Computed values

crystal & space group & method & remark & ΔE$_f$ [eV/atom] \\
\hline
PbTh & No. 221 & GGA-PBEsol & - & -0.2 \\
Ta4CrMn3 & P4/mmm & GGA-PBEsol & - & -0.2 \\
CuK$_2$ & No. 191 & MACE-MPA-0 (machine-learned potential) & - & 0.5 \\
Co3Pd2Ge3 & P3m1 & r2SCAN meta-GGA & doubtful: it includes the strain energy of another functional's geometry & 0.1 \\
Ta3Mo4 & I4mm & PET-OMat-S (machine-learned potential) & - & -0.1 \\
Al$_4$Co$_8$Nb$_3$Hf & No. 221 & MACE-MPA-0 (machine-learned potential) & - & -0.5 \\
Pt3CoCu6Al2 & Cm & r2SCAN+rVV10 & doubtful: it includes the strain energy of another functional's geometry & -0.3 \\
CuPtW & No. 107 & AM05 & - & 0.1 \\